Simulation summary

cubic Zn₂CuNaH₆ [Fm3̄m, No. 225] by SCAN → density of electronic states g(E) within roughly 0.4 eV on either side of the Fermi level 0.090 states/eV per atom, Voigt–Reuss–Hill shear modulus 4.41 GPa, VRH Young's modulus 12.94 GPa
monoclinic Ti₄GeSi₇ [C2, No. 5] by DFT-PBEsol → density of electronic states g(E) within roughly 0.4 eV on either side of the Fermi level 0.355 states/eV per atom
YbTlSSe [R3m], neutral S-on-Se antisite, 28-atom cell by DFT-r2SCAN → density of electronic states g(E) within roughly 0.4 eV on either side of the Fermi level 1.264 states/eV per atom
monoclinic GaInSb₂ [Cm, No. 8], neutral Sb-on-In antisite, simulation box of 36 atoms by DFT-PBEsol → density of electronic states g(E) within roughly 0.4 eV on either side of the Fermi level 0.411 states/eV per atom
HfWO4 [Pc] by DFT-PBEsol → density of electronic states g(E) within roughly 0.4 eV on either side of the Fermi level 0.342 states/eV per atom
orthorhombic Ni₂Co₂Rh [Immm, No. 71] by DFT (LDA) → density of electronic states g(E) within roughly 0.4 eV on either side of the Fermi level 1.395 states/eV per atom, degree of spin polarisation around E_F -32.84 %, highest spin magnetic moment among all atomic sites 1.666 μ_B
monoclinic NiPdIr₂Ge₄ [Pm, No. 6] by DFT-PBEsol → density of electronic states g(E) within roughly 0.4 eV on either side of the Fermi level 0.283 states/eV per atom
monoclinic Si₃C₂Ge [P2₁, No. 4] by DFT-r2SCAN → density of electronic states g(E) within roughly 0.4 eV on either side of the Fermi level 0.096 states/eV per atom
monoclinic SnW₂TiS₈ [C2/m, No. 12] by DFT (LDA) → density of electronic states g(E) within roughly 0.4 eV on either side of the Fermi level 0.421 states/eV per atom
rhombohedral Ni₃PtSi₄ [R3, No. 146], Al atom occupying a Si lattice site (next to 6 Ni, 1 Pt and 6 Si), doped with 12.5% aluminum by DFT-PBE → density of electronic states g(E) within roughly 0.4 eV on either side of the Fermi level 0.359 states/eV per atom
bcc Ta by PW91 → density of electronic states g(E) within roughly 0.4 eV on either side of the Fermi level 1.324 states/eV per atom
cubic YB₆ [Pm3̄m, No. 221] by DFT (LDA) → density of electronic states g(E) within roughly 0.4 eV on either side of the Fermi level 0.124 states/eV per atom
SiC [P63/mmc] by revPBE (remark: doubtful) → density of electronic states g(E) within roughly 0.4 eV on either side of the Fermi level 0.088 states/eV per atom
rhombohedral GaInLi₃ [R3m, No. 160], neutral In-on-Ga antisite, simulation box of 35 atoms by vdW-DF-C09 → density of electronic states g(E) within roughly 0.4 eV on either side of the Fermi level 0.191 states/eV per atom
InTi₂C MAX phase, neutral native C interstitial, simulation box of 32 atoms by DFT-PBEsol → density of electronic states g(E) within roughly 0.4 eV on either side of the Fermi level 0.439 states/eV per atom
hexagonal Sn₃La₅ [P6₃/mcm, No. 193], Ga atom occupying a Sn lattice site, doped with 16.7% gallium by DFT (LDA) → density of electronic states g(E) within roughly 0.4 eV on either side of the Fermi level 1.146 states/eV per atom
TaReS2Te2 [Imm2], neutral S-on-Re antisite, 24-atom cell by DFT-PBEsol → density of electronic states g(E) within roughly 0.4 eV on either side of the Fermi level 0.397 states/eV per atom
orthorhombic Ni₂LaSiGe [Fmm2, No. 42] by DFT-PBE (remark: doubtful) → density of electronic states g(E) within roughly 0.4 eV on either side of the Fermi level 0.741 states/eV per atom
rhombohedral GeSi₇ [R3, No. 146], neutral Si-on-Ge antisite, simulation box of 32 atoms by GFN1-xTB (tight binding) → density of electronic states g(E) within roughly 0.4 eV on either side of the Fermi level 0.239 states/eV per atom
hexagonal In₃Ag [P6₃/mmc, No. 194] by DFT-r2SCAN → density of electronic states g(E) within roughly 0.4 eV on either side of the Fermi level 0.380 states/eV per atom
CuBiOTe [P4/nmm], neutral Cu-on-Te antisite, 32-atom cell by DFT-PBE → density of electronic states g(E) within roughly 0.4 eV on either side of the Fermi level 0.212 states/eV per atom
tetragonal MnLiAs [P4/nmm, No. 129], neutral vacancy on the Li sublattice, simulation box of 24 atoms by DFT-PBEsol → density of electronic states g(E) within roughly 0.4 eV on either side of the Fermi level 0.255 states/eV per atom, net spin magnetization integrated over the cell 0.000 μ_B, highest spin magnetic moment among all atomic sites 3.282 μ_B
L12 Pd3Au [Pm-3m] by DFT (LDA) (remark: doubtful) → density of electronic states g(E) within roughly 0.4 eV on either side of the Fermi level 1.155 states/eV per atom
trigonal SnTiSe₄ [P3̄m1, No. 164], neutral vacancy on the Ti sublattice, simulation box of 24 atoms by rSCAN → density of electronic states g(E) within roughly 0.4 eV on either side of the Fermi level 0.290 states/eV per atom
orthorhombic V₂WTiGe₈ [C222, No. 21] by DFT-r2SCAN → density of electronic states g(E) within roughly 0.4 eV on either side of the Fermi level 0.500 states/eV per atom, mixing energy relative to TiVGe₄ and WVGe₄ in the F222 structure 8.079 meV per atom
monoclinic Al₆NbTa [C2/m, No. 12] by DFT-PBEsol → density of electronic states g(E) within roughly 0.4 eV on either side of the Fermi level 0.167 states/eV per atom
Nb3Mo3Al2C4 [P-3m1], Ti substituting for Mo (6-fold site), 11.1% Ti by DFT (LDA) → density of electronic states g(E) within roughly 0.4 eV on either side of the Fermi level 0.428 states/eV per atom
hexagonal SnLaCa [P6₃/mmc, No. 194], neutral vacancy on the La sublattice, simulation box of 36 atoms by DFT-PBE → density of electronic states g(E) within roughly 0.4 eV on either side of the Fermi level 0.699 states/eV per atom
monoclinic NbZrTi₂Si₈ [Cm, No. 8], As atom occupying a Si lattice site (site 3 of 6), 1 of 32 replaced by DFT-PBEsol → density of electronic states g(E) within roughly 0.4 eV on either side of the Fermi level 0.370 states/eV per atom
HfZrC2 [P4/mmm], neutral Zr vacancy, 32-atom cell by DFT-r2SCAN → density of electronic states g(E) within roughly 0.4 eV on either side of the Fermi level 0.237 states/eV per atom
Hf8C5 [R-3m], neutral H interstitial, 26-atom cell by DFT-PBE (remark: doubtful: the average over energy may be far from the value at the Fermi level itself, and can even change the other way) → density of electronic states g(E) within roughly 0.4 eV on either side of the Fermi level 0.375 states/eV per atom
hexagonal Mo₃TaS₈ [P6̄m2, No. 187], N atom occupying a S lattice site (site 1 of 4), doped with 3.12% nitrogen by PBE+D3(BJ) → density of electronic states g(E) within roughly 0.4 eV on either side of the Fermi level 0.173 states/eV per atom